Computed values

At the SevenNet-0 (machine-learned potential) level, LuScS2O6ClF (Pm) shows an enthalpy of formation of -2.3 eV/atom.
At the DFT-HSE06 level, NaBaLaI6 (P3, trigonal) shows an enthalpy of formation of -1.8 eV/atom.
According to DFT-PBEsol, LaYS2 (R3m) has an enthalpy of formation of -2.1 eV/atom.
According to rVV10, V4Se3S5 (Cm, monoclinic) has an enthalpy of formation of -0.8 eV/atom.